First-principles data

| Compound | Space group | Case | Functional | Remark | Lowest optical phonon at the zone centre (negative if imaginary) [cm⁻¹] |
|---|---|---|---|---|---|
| TaCl3Br | C2/m | - | HSE06+D3(BJ) | - | 34.35 |
| Sc2LiCu2 | I4/mmm | - | DFT-PBEsol | - | 108.9 |
| Ca2SeF2 | P-3m1 | - | SevenNet-l3i5 (machine-learned potential) | - | 132.2 |
| C4H3N3 | Pc | at 1.5 GPa | r²SCAN+D3(BJ) | - | 73.40 |
| SrMg6Al2 | P4/mmm | - | PET-OMAD-S (machine-learned potential) | - | 100.5 |
| Ca2HfNbSe6 | P4/mmm | - | MACE-MPA-0 (machine-learned potential) | - | -99.33 |
| BaNiSn2 | Cmcm | - | SevenNet-l3i5 (machine-learned potential) | - | 39.35 |
| MgY2S3 | P-3m1 | - | DFT-PBEsol | - | 125.0 |
| LaSH | P-6m2 | - | PET-OMAD-S (machine-learned potential) | - | 164.5 |
| Mo2S2SeTe | P3m1 | -3% biaxial strain in the (0001) plane | DFT (LDA) | - | 33.22 |
| Ag2LaSbTe3S | Pm | - | PET-OMat-S+D3(BJ) (machine-learned potential) | - | 29.60 |
| MgCd2ZnSe4 | P-42m | - | GAM | - | 48.61 |
| NbWGaC | Pm | - | PET-MAD-S 1.6 (machine-learned potential) | - | 68.88 |
| In2SeS | R3m | - | rev-vdW-DF2 | - | 40.79 |
| MnNi2 | Immm | - | SevenNet-l3i5 (machine-learned potential) | not the ground state | 135.6 |
| U2CoC2 | I4/mmm | - | DFT-r2SCAN | - | 85.82 |
| CrAuPd6 | P4/mmm | - | DFT-PBEsol | not the ground state | 90.12 |
| Fe2Pt3Co7 | C2/m | - | DFT-PBEsol | - | 85.49 |
| Ta4Re | I4/m | - | PET-OMat-S (machine-learned potential) | - | 122.7 |
| PuCoC2 | Amm2 | - | CHGNet 0.3.0 (machine-learned potential) | - | 113.7 |
| AgSc2CSn | P4/mmm | - | MACE-MPA-0 (machine-learned potential) | - | 67.91 |
| HfZrTi2Mn2Ru2 | P-4m2 | - | DFT-r2SCAN | doubtful | -446.7 |
| TaRhCoPt | Pmmm | - | DFT-PBEsol | - | 107.2 |
| Sr2Pd2Ag | Immm | - | PET-OMAD-S (machine-learned potential) | - | 71.96 |
| C14H12N2O4 | P-1 | - | r²SCAN+D3(BJ) | - | 45.28 |
| Hf4VS8Te2 | P3m1 | - | rVV10 | - | 12.39 |
| Rb4CsH5 | R-3m | - | SevenNet-0 (machine-learned potential) | - | 27.58 |
| Ag5Au2 | I4/mmm | - | MACE-MPA-0 (machine-learned potential) | - | 37.87 |
| SbO2IF8 | P21/c | - | DFT (LDA) | - | 53.63 |
| Ba3ScSn2O9 | P-3m1 | - | MACE-MPA-0 (machine-learned potential) | - | 80.69 |
| C32H34N2O2Se2 | P-1 | - | rVV10 | - | 35.52 |
| S | P3221 | - | DFT-r2SCAN | - | 92.40 |